Simulation summary

We ran r²SCAN on O substituting for B (site 1 of 5) in MgB7 in C2/m (1 in 56) and found that its lattice constant a is 10.09 Å, its lattice constant b is 10.45 Å, its lattice constant c is 5.997 Å and its change in volume per atom is 0.957 %.
We ran r²SCAN on the In5NP2Sb2(11-20) surface in #160 (thickness t = 6.3 Å) (remark: doubtful: the cells may differ in a second way, such as a distortion that only some of them made, so their differences needn't come from the stated change) and found that its ionization energy is 5.09 eV.
When neutral Li in an interstitial position in CaCoTeO6 in #149 (27 atoms per supercell) is calculated with r²SCAN, the net spin moment of the cell is 2 μB.
When ordered Hf0.5Ti0.5Si in #5 is calculated with GGA-PBEsol, the bulk modulus is 157 GPa.
When Cd2Zn3SSe4 in #5 is calculated with r2SCAN+D3(BJ), the calculated widest gap near the Fermi level is 1.611 eV and the calculated gap between filled and empty levels is 1.611 eV.
When In substituting for Zn in Sc2ZnO4 in Fd-3m (1 in 4) is calculated with DD-PBE0, the calculated widest gap near the Fermi level is 3.589 eV and the calculated gap between filled and empty levels is 0.000 eV.
We ran OFR2 on Au at the Co position in CoPd3Si4 in #6 (substitution level 1/4) (remark: doubtful: it includes the strain energy of another functional's geometry) and found that its substitution energy is 1.46 eV.
We ran r²SCAN on the (11-20) surface of RbNdO2 in R-3m (3.6 Å film) and found that its magnetic moment is 0.75 μB per atom.
We ran vdW-DF3-opt1 on neutral antisite Al on the As sublattice (site 2 of 3) in InAl5N3As3 in #8 (vs. pure elements, 36 atoms/cell) (remark: doubtful: it includes the strain energy of another functional's geometry) and found that its formation energy is 2.25 eV.
We ran r2SCAN+D3(BJ) on VSn2Se6 in #12 and found that its formation energy is -0.51 eV per atom.
We ran PET-MAD-S 1.6 (machine-learned potential) on the Pd8SnSb2(1 0 0) surface in #12 (thickness t = 13.8 Å) and found that its surface energy is 1.03 J/m².
When a neutral Fe-on-Ge antisite (6-fold site) in CuFe2Ge2 in Pmma (30-atom cell, from the pure elements) is calculated with GGA-PBEsol (remark: doubtful), the formation energy is 1.56 eV.
When a 2D sheet of HfZrSnSe6 in #146 (1-layer slab) is calculated with HSE06+D3, the ionization energy is 6.41 eV.
When a neutral missing Hf atom in Hf2TiPt9 in #123 (vs. pure elements, 48 atoms/cell) is calculated with GGA-PBEsol (remark: doubtful), the formation energy is 3.88 eV.
We ran GGA-PBEsol on the (010) surface of Sr5Si4 in C2/m (9.6 Å film) and found that its work function is 3.06 eV.
When the (010) surface of Sn5S6 in C2/m (5.6 Å film) is calculated with r2SCAN+rVV10, the work function is 4.90 eV.